Calculated properties

Within PBE, CoPd (R-3m) is found to have a DOS within ~0.2 eV of EF of 1.067 states/eV per atom, a ⟨vF⟩ of 3.624 10⁵ m/s, a spin polarization around the Fermi energy of -73.92 % and a largest atomic spin magnetic moment of 1.966 Bohr magnetons. When CoPd (phase not stated) is measured, the ordered moment is 1.97 μB (for Co, neutron diffraction).